{"compound": "step with initial state cyclo[C(C(CH2)(CH3))CHCHC(CH3)CHCH]* and final state cyclo[C(C(CH2)2)CHCHC(CH3)CHCH]* + H* on Ru (10-15)", "method": "rev-vdW-DF2", "remark": "this method missed its lab check", "intrinsic activation energy of the surface step, from the adsorbed reactant [eV]": 0.37, "saddle-point energy with respect to the gaseous reactant [eV]": -3.64}
{"compound": "N2H4(ads) → 2 NH2(ads) on Mo(110) with 8.9 preadsorbed Cl atoms per nm²", "system": "slab cell with a surface area of 1.12 nm²", "method": "rev-vdW-DF2", "remark": "this method missed its lab check on clean surfaces' barriers; the layer rearranges into a higher form than its reference, and a lower one may exist", "intrinsic activation energy of the surface step, from the adsorbed reactant [eV]": 0.73, "activation energy of the reverse reaction from the separately adsorbed products [eV]": 2.46, "coverage-induced shift of the transition-state energy from its clean-surface value, both relative to the gas phase [eV]": 1.72}